Compound & Space group & Case & Method & Remark & Result \\
\hline
corundum (Al$_{2}$O$_{3}$) & - & vacancy–H defect pair (V$_{\mathrm{Al}}$–H$_{\mathrm{i}}$), charge -1, spin 1/2, about C1 symmetry, nucleus: Al with 6 O at 1.75 to 2.08 Å, 1.94 Å from the atom with the most spin & HSE06 hybrid DFT & the isotropic part lacks core polarization & principal ²⁷Al hyperfine value (smallest in size) -12.7 MHz; principal ²⁷Al hyperfine value (middle in size) -16.3 MHz; principal ²⁷Al hyperfine value (largest in size) -16.3 MHz \\
InGaZnO4 & P2/m & interstitial N, Ga and Zn ordered in rows, charge +2, spin 1/2, about Cs symmetry, nucleus: In with 6 O at 2.10 to 2.39 Å, 3.07 Å from the atom with the most spin, mean of 2 alike & PBEsol on HSE06 geometries & - & net spin on the atom (in its Voronoi cell) 0.007 electrons \\
NiSi & Pnma, orthorhombic & titanium impurity atoms dissolved, rich limits set by the pure elements or spontaneous vacancies, ignoring other compounds & optB86b-vdW on r2SCAN geometries & not checked against measurements & equilibrium activation energy of diffusion as an interstitial, from its most stable site (Ni-rich) 4.45 eV; equilibrium activation energy of diffusion as an interstitial, from its most stable site (Si-rich) 3.76 eV \\
clean copper (111) versus OH-terminated amorphous HfO$_{2}$ (6.7 OH/nm²) & - & initial uptake of tetrakis(tert-butoxo)hafnium with no inhibitor, precursor at 10 Pa & transition-state theory on optB88-vdW//r2SCAN+rVV10 (no better than guessing on published processes) & r2SCAN+rVV10 missed its lab check on sticking probabilities; first steps on ideal surfaces, not a film's selectivity; one patch of a glass that a learned potential made; the limits are for a further step that takes 1 s or no time; this approach missed its lab check on selectivity & lower limit of log10 of the uptake rate on Cu(111) over that on HfO2 (250 °C) -4.0; lower limit of log10 of the uptake rate on Cu(111) over that on HfO2 (350 °C) -6.5; upper limit of log10 of the uptake rate on Cu(111) over that on HfO2 (250 °C) -1.0; upper limit of log10 of the uptake rate on Cu(111) over that on HfO2 (350 °C) -2.1 \\
pristine Mo(110) & - & reaction C5H7O2* + H2 → Hacac + H* at a full inhibitor layer of acetylacetone (enol) (bound by Hacac → C5H7O2* + ½ H2; 3.3 per nm²), 1.54 nm² cell, gas at 10 Pa & transition-state theory on rev-vdW-DF2//r2SCAN+rVV10 & r2SCAN+rVV10 missed its lab check on layers' densities and losses; the loss may only thin the layer & log10 of the net rate per site in s⁻¹, ignoring competing reactions (150 °C) -6.5; log10 of the net rate per site in s⁻¹, ignoring competing reactions (250 °C) -4.8; log10 of the net rate per site in s⁻¹, ignoring competing reactions (350 °C) -3.6; log10 of the net rate per site in s⁻¹, ignoring competing reactions (450 °C) -2.8 \\
a-In–Ga–Zn–O with cation ratio In:Ga:Zn = 2:2:1 & - & In atom (neighbours O at 2.02, 2.07, 2.09, 2.23 and 2.37 Å; nearest metal Ga at 3.28 Å; 2.66 Å from the defect) at interstitial H (charge +1; as a hydroxyl; nearest metals Ga at 2.4 Å, In at 2.6 Å, In at 2.7 Å, In at 3.0 Å and Ga at 3.3 Å) & HSE06 ΔSCF on r2SCAN geometries & not checked against measurements; a learned potential made the glass; includes a lasting rearrangement of the glass; without the cell's charged background, about 0.2 eV higher per unit of positive charge & core-level In 3d binding-energy shift (relative to its element's mean in the defect-free film) 0.43 eV \\
AuGa2 & Fm-3m & - & TASK & not checked against measurements & ballistic conductance per area (across the (001) plane) 0.670 ×10¹⁵ S/m²; ballistic conductance per area (across the (110) plane) 0.668 ×10¹⁵ S/m²; ballistic conductance per area (across the (111) plane) 0.694 ×10¹⁵ S/m²; ballistic conductance per area (mean over all planes) 0.677 ×10¹⁵ S/m² \\
gaseous MoCpH(CO)⁺ & - & cation of: carbonyl(cyclopentadienyl)hydridomolybdenum & ωB97M-V//ωB97X-D3(BJ) & - & ground-state spin multiplicity 2 \\
a-In–Ga–Zn–O with cation ratio In:Ga:Zn = 1:3:6 & - & O atom (bonded to 1 In and 2 Zn; 2.55 Å from the defect) at an O vacancy holding one H (charge -1; as H on metal; the missing O was bonded to 1 In, 2 Ga and 1 Zn; nearest metals Ga at 1.7 Å, Ga at 1.7 Å, Zn at 1.9 Å, In at 2.6 Å and Ga at 3.2 Å) & HSE06 on r2SCAN geometries & such values missed their lab check; a learned potential made the glass; metals trap two of the electrons, and in HSE06 such forms are almost never as stable as charge +1 & quadrupole coupling C_Q of ¹⁷O -3.52 MHz \\
bare Ru(0001) & - & ordered monolayer of the sulfonic acid C12H26O3S (R-SO3H → RSO3* + ½ H2, R = dodecyl), 3.97 molecules per nm², 1 per cell & BEEF-vdW on rev-vdW-DF2 geometries & this kind of calculation missed its lab check; such changes were mostly too negative & change in work function on coating -2.66 eV \\
hcp-Hf (21-32) twin GB & - & - & r2SCAN meta-GGA & this method missed its lab check & grain boundary energy 0.988 J/m²; excess volume per area 0.08 Å \\
NH$_{2}$/NH-terminated amorphous Si$_{3}$N$_{4}$ (4.3 NH$_{2}$/nm², 4.3 NH/nm²) & - & reaction [C7H5O2]* + MoCl5 → Cl* + [C7H5O2]MoCl4 at a full inhibitor layer of benzoic acid (bound by PhCOOH + NH2* → C7H5O2* + NH3; 4.3 per nm²), 1.16 nm² cell, gas at 10 Pa & transition-state theory on HSE06-D3(BJ)//r2SCAN+rVV10 & not checked against measurements; from a constrained structure, not a true saddle; its edge-sharing tetrahedra may be unusually reactive; its electronic state is in doubt; one patch of a glass that a learned potential made; the final products' energy is unknown; the slab has a lower form; with estimated vibrations & log10 of the net rate per site in s⁻¹, ignoring competing reactions (250 °C) -38.0; log10 of the net rate per site in s⁻¹, ignoring competing reactions (400 °C) -30.0; log10 of the net rate per site in s⁻¹, ignoring competing reactions (550 °C) -24.9 \\
gas-phase dissociative electron attachment e⁻ + SiMeCl3 → SiCl3⁻ + CH3 & - & - & B2GP-PLYP-D3(BJ)//ωB97X-D3(BJ) & not checked against measurements & thermochemical threshold energy at 0 K 1.08 eV \\
a-InGaO (In:Ga = 3:1) & - & O atom (bonded to 2 In and 1 Ga; 3.96 Å from the defect) at an O vacancy (charge +2; the missing O was bonded to 3 In; nearest metals In at 2.3 Å, In at 2.4 Å, In at 2.5 Å, In at 2.8 Å and Ga at 3.7 Å) & HSE06 on r2SCAN geometries & such values missed their lab check; a learned potential made the glass & quadrupole coupling C_Q of ¹⁷O 4.26 MHz \\
gas-phase reaction Mo(CO)5 + SiH3OH → MoH(OSiH3)(CO)5 & - & second reactant: a molecular model of a lone silanol, in its smallest model; surface modeled: silica & ωB97X-D3(BJ) & - & activation entropy at 298 K and 1 bar (from separated reactants, singlet path) -157.3 J/(mol K); zero-point contribution to the activation enthalpy (from separated reactants, singlet path) -8.5 kJ/mol \\
silicon nitride wet-etch step in which aqueous H$_{3}$O⁺ breaks the Si-N bond of the model cluster Si(NH$_{2}$)$_{2}$(OH)-NHSiH$_{3}$ by acid hydrolysis & - & 3 further explicit waters, etchant at 1 mol/L, associative path & PBE0-D3(BJ)/SMD//B3LYP-D4 & this method missed its lab check & Gibbs energy of the reactant complex relative to the separated reactants (25 °C) -25.8 kJ/mol; Gibbs energy of the first transition state relative to the separated reactants (Si-O forms, 25 °C) 1.4 kJ/mol; Gibbs energy of the first intermediate relative to the separated reactants (adduct, 25 °C) -19.7 kJ/mol; Gibbs energy of the second transition state relative to the separated reactants (3 H transfers, 25 °C) -8.2 kJ/mol; Gibbs energy of the second intermediate relative to the separated reactants (adduct, 25 °C) -66.5 kJ/mol; Gibbs energy of the third transition state relative to the separated reactants (Si-O forms, 25 °C) -13.9 kJ/mol \\
an isolated pair of neutral C and Sb atoms & - & lowest electronic state found, relative to the separate atoms & scalar-relativistic ωB97M-V & not checked against measurements & interaction energy (0.2 Å apart) 5875.8 eV; interaction energy (0.25 Å apart) 3663.4 eV; interaction energy (0.3 Å apart) 2405.5 eV; interaction energy (0.35 Å apart) 1662.5 eV; interaction energy (0.4 Å apart) 1199.8 eV; interaction energy (0.45 Å apart) 887.2 eV \\
clean molybdenum (110) versus OH-terminated amorphous Ta$_{2}$O$_{5}$ (4.7 OH/nm²) & - & initial uptake of tetrakis(dimethylamido)molybdenum with no inhibitor, precursor at 10 Pa & transition-state theory on rev-vdW-DF2//r2SCAN+rVV10 (no better than guessing on published processes) & this method missed its lab check on sticking probabilities; first steps on ideal surfaces, not a film's selectivity; one patch of a glass that a learned potential made; the limits are for a further step that takes 1 s or no time; the slab has a lower form; this approach missed its lab check on selectivity; uptake on Mo(110) may be too high & lower limit of log10 of the uptake rate on Mo(110) over that on Ta2O5 (150 °C) 0.0; lower limit of log10 of the uptake rate on Mo(110) over that on Ta2O5 (250 °C) 0.0; lower limit of log10 of the uptake rate on Mo(110) over that on Ta2O5 (350 °C) 0.0; upper limit of log10 of the uptake rate on Mo(110) over that on Ta2O5 (150 °C) 2.6; upper limit of log10 of the uptake rate on Mo(110) over that on Ta2O5 (250 °C) 3.1; upper limit of log10 of the uptake rate on Mo(110) over that on Ta2O5 (350 °C) 3.5 \\
sulfur–indium neutral-atom pair in isolation & - & lowest electronic state found, classical scattering by the repulsive part of the potential, In striking S at rest, by laboratory energy & scalar-relativistic r2SCAN & not checked against measurements & nuclear stopping cross section (at 458 eV) 624 eV Å²; nuclear stopping cross section (at 1374 eV) 1140 eV Å²; nuclear stopping cross section (at 4581 eV) 2020 eV Å² \\
hydroxylated monoclinic ZrO$_{2}$ (-111) surface with a bridging OH density of 4.5 nm⁻² & - & reaction [C4H10O3P]H* + MoCl5 → [C4H10O3P]MoCl4* + HCl at a full inhibitor layer of butylphosphonic acid (bound by BuPO3H2 + OH* → PC4H10O3* + H2O; 4.5 per nm²), less one molecule per cell,, 1.33 nm² cell, gas at 10 Pa & transition-state theory on r2SCAN+rVV10 & not checked against measurements; an unconfirmed saddle; the reference layer relaxed to a lower form; with estimated vibrations & Arrhenius activation energy of the reaction from the adsorbed state (400 °C) 0.82 eV; log10 of the prefactor of the reaction from the adsorbed state in s⁻¹ (400 °C) 12.1; log10 of the rate constant of the reaction from the adsorbed state in s⁻¹ (400 °C) 5.9; log10 of the reaction probability per collision (400 °C) -6.6 \\
extra Co atom in OSG (SiCOH) with a methyl group on every Si & - & Fermi level at mid-gap & HSE06 on r2SCAN geometries & not checked against measurements; the glass is a bond-switching model; a higher charge may be more stable & most stable charge state 1 e \\
pristine TiN(100) against an amorphous SiO$_{2}$ surface carrying 4.1 OH groups per nm² & - & initial uptake of bis(cyclopentadienyl)dihydridomolybdenum after the inhibitor aniline (100 Pa; a layer with a one-molecule gap in each cell wherever it stays), precursor at 10 Pa & transition-state theory on r2SCAN+rVV10 (no better than guessing on published processes) & this method missed its lab check on sticking probabilities; first steps on ideal surfaces, not a film's selectivity; one patch of a glass that a learned potential made; the slab has a lower form; this approach missed its lab check on selectivity; uptake on SiO2 may be too high; uptake on TiN(100) is rough & log10 of the uptake rate on TiN(100) over that on SiO2 (350 °C) -24.1 \\
a free-standing (110) film of 4 cation layers cut from tetragonal (P42/nmc) HfO2 & - & indexed on a 3.6 × 3.6 × 5.2 Å cell, bare, held to its symmetry & HSE06 on r2SCAN+rVV10 geometries & not checked against measurements; keeps its phase only while its symmetry is held & surface energy (mean of both faces) 2.10 J/m2; energy relative to the bulk monoclinic (P21/c) phase 1005.2 meV per cation; magnitude of the difference between its faces' vacuum levels 0.00 eV \\
bromine–bismuth neutral-atom pair in isolation & - & lowest electronic state found, head-on collision, by centre-of-mass energy & scalar-relativistic PBE0 & not checked against measurements; lacks spin-orbit coupling, which matters here & distance of closest approach (at 1 eV) 2.023 Å; distance of closest approach (at 3 eV) 1.936 Å; distance of closest approach (at 10 eV) 1.760 Å; distance of closest approach (at 30 eV) 1.527 Å; distance of closest approach (at 100 eV) 1.230 Å \\
Ru-for-Al substitution at the Σ5 (310)[001] symmetric tilt grain boundary in RuAl of CsCl type & - & one antisite atom per 0.84 nm² & RPBE & not checked against measurements & Rice-Wang change in the work of separation per antisite atom (negative if embrittling) (antisite atom at its most stable site on either fracture surface) 0.69 eV \\
CO adsorbed on Si(100)-(2×1), with one F on each dimer atom & - & coverage 0.85 per nm², intact & r2SCAN+rVV10 & at best metastable, as a reacted form is lower in r2SCAN+rVV10 & deformation energy of the surface 0.01 eV; deformation energy of the adsorbate 0.00 eV; interaction energy of the deformed adsorbate and surface -0.27 eV; nonlocal dispersion term of the adsorption energy -0.12 eV; zero-point energy change on adsorption 0.03 eV; highest harmonic wavenumber of the adsorbate 2215 cm-1 \\
gas-phase dissociative ionization e⁻ + Si(OH)(OEt) → Si(OH) + OEt⁺ (rearranged) + 2 e⁻ & - & - & B2GP-PLYP-D3(BJ)//ωB97X-D3(BJ) & not checked against measurements & thermochemical threshold energy at 0 K 11.09 eV \\
Σ17 (410)[001] symmetric tilt grain boundary in rock-salt TaC & - & - & PBEsol + spin-orbit coupling + Landauer transport & the same calculation in r2SCAN missed its lab check on pure metals' clean boundaries & specific resistance 3.98 fΩ m²; mean electron reflection probability 79.7 %; Landauer conductance per area 0.2004 ×10¹⁵ S/m² \\
elementary step C$_{2}$H$_{2}$* → 2CH* on HfN(100) (Hf/N-terminated) & - & - & rev-vdW-DF2 & the program warned about an electronic state & C-C distance in the transition state (breaking bond) 2.35 Å; magnitude of the transition state's imaginary frequency (rigid slab) 340 cm-1; net Bader charge on the adsorbate in the transition state -1.20 e; zero-point correction to the forward barrier -0.07 eV \\
bare TiN(100) & - & reaction MoF6 → MoF5* + F* at a full inhibitor layer of pyridine (bound by pyridine → C5H4N* + ½ H2; 4.5 per nm²), 1.78 nm² cell, gas at 10 Pa & transition-state theory on rev-vdW-DF2//r2SCAN+rVV10 & not checked against measurements; each molecule is taken to wait as the bound ion; from a constrained structure, not a true saddle; its electronic state is in doubt; the adsorbed precursor is ionized, so this holds only at about one per cell; the product can fall back, so it assumes a further step that takes 1 s; the top may be a constrained point on the way into the layer; with estimated vibrations & log10 of the net rate per site in s⁻¹, ignoring competing reactions (250 °C) -4.9; log10 of the net rate per site in s⁻¹, ignoring competing reactions (400 °C) -4.1; log10 of the net rate per site in s⁻¹, ignoring competing reactions (550 °C) -4.3 \\
lanthanum-doped AlN, rocksalt phase, doping level 8.33% of cation sites & - & stress-free, one quasi-random Al44La4N48 cell & r2SCAN+rVV10 & - & mean Bader charge of Al 2.52 e; mean Bader charge of La 1.80 e; mean Bader charge of N -2.46 e \\
solid Ga(C4H10NO)(Me)2 (C4H10NO has SMILES CNCCC[O-]) & - & molecular crystal, space group P21, 2 formula units per primitive cell & r2SCAN-D4//rev-vdW-DF2 & the same calculation in rev-vdW-DF2 missed its lab check on differences between like compounds; melting and decomposition are ignored; this method overstates metal-organics' vapor pressures, on average over tenfold & log10 of the vapor pressure in Pa (25 °C) -3.0; log10 of the vapor pressure in Pa (100 °C) 0.9; log10 of the vapor pressure in Pa (150 °C) 2.7; log10 of the vapor pressure in Pa (200 °C) 4.1; sublimation temperature at a vapor pressure of 1 Torr 407 K \\